Computed values

Task: estimate the r²SCAN+rVV10 result for the band of the O-H stretch of hydrogen-bonded OH bonded to Si (one mode per cell) at the reacting site after the step Zr-O-H* + Hf(NMe2)4 → Zr-O-Hf(NMe2)3* + HNMe2 (earlier: ZrCl4 binds at O-H and loses Cl as HCl, then H2O replaces the grafted group's Cl with OH, releasing HCl (three times)) on α-cristobalite SiO₂(101) surface with 4.9 single silanol groups per nm² (1.6 nm² cell) (remark: not checked against measurements; the product may have lower forms).
Answer: infrared intensity (per cell, field normal to the surface) 1200 km/mol

Task: estimate the HSE06 + one-dimensional multiphonon theory result for the Mg_{Hf}–V_{O} pair in HZO [Pc] (on the O site with 2 Hf + 1 Zr neighbours at a mean 2.11 Å, net spin 1 μB at charge +1 and 0 μB at charge 0) (remark: one charge is never the lowest (negative U); the host also self-traps holes; from an extrapolated curve; such values missed their lab check badly, and real capture can be far faster).
Answer: direct multiphonon capture cross-section at 300 K (hole capture at charge 0) 3.9e-15 cm², direct multiphonon capture cross-section at 150 K (hole capture at charge 0) 3.6e-15 cm², direct multiphonon capture cross-section at 450 K (hole capture at charge 0) 4.2e-15 cm², direct multiphonon capture coefficient at 300 K (hole capture at charge 0) 2.9e-08 cm³/s and activation energy of the capture cross-section near 300 K (hole capture at charge 0) 0.01 eV